| Crystal | Space group | Case | Theory | Remark | Result |
|---|---|---|---|---|---|
| a-InGaZnO4 | - | Zn atom (bonded to 4 O; 2.29 Å from the defect) at interstitial H (charge -1; as H on metal; nearest metals Ga at 1.5 Å, Zn at 2.3 Å, Ga at 2.5 Å, Ga at 2.9 Å and Zn at 3.0 Å) | DFT (r2SCAN) | not checked against measurements; a learned potential made the glass; the structure isn't a minimum in HSE06; usually not the lowest form at this charge; without the cell's charged background, about 0.2 eV higher per unit of positive charge; with the core hole its sign may differ | ΔE_B(Zn 1s, initial state) with respect to the pristine-film Zn average -0.37 eV; Zn 1s BE shift (initial state only, same atom, defective minus pristine) 0.12 eV |
| alpha-quartz SiO2 | P3221 | interstitial F next to interstitial H, net spin 1 μB at charge -1 and 0 μB at charge -2 | DD-r²SCAN | one charge is never the lowest (negative U); the pair isn't bound at some charges | mass-weighted structural difference ΔQ = (Σ m_i ΔR_i²)^½ between charge states -1 and -2 4.34 amu^½ Å; maximum atomic displacement between charge states -1 and -2 0.45 Å |